Calculated properties

According to r2SCAN+rVV10, RbMgAuS2 [Cmme] has an electron mass (along c) of 0.37 m_e, an electron mass (along b) of 0.47 m_e and an electron mass (along a) of 0.48 m_e.
At the r²SCAN level, Rb2HgF5 [C2/c, no. 15] shows an electron mass (along a) of 25 m_e.
According to r²SCAN, Sr3MgRe2N6 [P-3m1, no. 164] has an electron mass (in the ab plane) of 0.94 m_e and an electron mass (along c) of 0.88 m_e.
According to r²SCAN, AuGeTeO6 [C2/c] has an electron mass (at 19° from [101]) of 1.1 m_e, an electron mass (at 17° from [10−1]) of 6.5 m_e and an electron mass (along b) of 8.8 m_e.
According to r2SCAN+rVV10, C4H7ClN2Na2O4S [Imma, no. 74] has an electron mass (along c) of 1.1 m_e and an electron mass (along a) of 2.5 m_e.
According to r2SCAN+rVV10, C9H3FMn2O6 [C2/c] has an electron mass (along c) of 2.3 m_e, an electron mass (normal to the bc plane) of 9.4 m_e and an electron mass (along b) of 9.4 m_e.
According to r2SCAN+rVV10, C12H8F3N3O [P-1, no. 2] has an electron mass (at 10° from the normal to the bc plane) of 7.2 m_e and an electron mass (at 7° from the normal to the ab plane) of 28 m_e.
According to r²SCAN, 15R-ZnS [R3m, no. 160] has an electron mass (in the ab plane) of 0.22 m_e and an electron mass (along c) of 0.19 m_e. When ZnS (wurtzite, P63mc) is measured, the electron mass is 0.28 m_e (in the basal plane) and the electron mass is 0.28 m_e (along c).
According to r2SCAN+rVV10, C6H16N6O6 [P21/c, no. 14] has an electron mass (along a) of 2.2 m_e.
At the r²SCAN level, Rh(SO4)F [P-1] shows an electron mass (at 29° from the normal to the ab plane) of 1.1 m_e, an electron mass (at 36° from a) of 7.0 m_e and an electron mass (at 33° from the normal to the ac plane) of 23 m_e.
According to r2SCAN+rVV10, BaCuScTe2Se [Cmcm, no. 63] has an electron mass (along a) of 0.30 m_e, an electron mass (along b) of 0.78 m_e and an electron mass (along c) of 0.94 m_e.
According to r2SCAN+U, CuCo(PO4)2 [P21/m, no. 11] has an electron mass (along b) of 0.39 m_e and an electron mass (at 10° from [101]) of 7.6 m_e.
At the r2SCAN+rVV10 level, C20H24Cl4N6Zn2 [P-1, no. 2] shows an electron mass (at 20° from the normal to the bc plane) of 2.8 m_e and an electron mass (at 20° from b) of 6.0 m_e.
At the r2SCAN+rVV10 level, CsSrGaSe3 [Cmcm, no. 63] shows an electron mass (along a) of 0.19 m_e, an electron mass (along c) of 0.46 m_e and an electron mass (along b) of 0.86 m_e.
At the r²SCAN level, LiGdP2S6 [P-1, no. 2] shows an electron mass (at 10° from [01−1]) of 36 m_e.
According to r²SCAN, Y2Sc4S9 [P-3c1, no. 165] has an electron mass (in the ab plane) of 1.7 m_e and an electron mass (along c) of 2.6 m_e.